First-principles data

| Crystal | System | Functional | Remark | log10 of the forward rate constant in s⁻¹ at 200 °C | log10 of the forward rate constant in s⁻¹ at 300 °C | log10 of the forward rate constant in s⁻¹ at 400 °C |
|---|---|---|---|---|---|---|
| reaction Al(acac)I2* → AlI2* + acac* on Al-terminated θ-CuAl2(001) | acac: acetylacetonate | harmonic transition-state theory on rev-vdW-DF2 | this method missed its lab check on barriers; an adsorbate has partly split; DFT didn't follow the whole path | 3.0 | 4.8 | 6.0 |